| formula | space group | theory | highest magnetic moment on any atom [Bohr magnetons] | spontaneous magnetization [T] | magnetic energy difference ΔE = E_other − E_FM (lowest-energy other order) [meV per magnetic atom] |
|---|---|---|---|---|---|
| triclinic Cr8 O25 Tl4 | P1 | r2SCAN+U | 2.29 | 0.00 | -5 |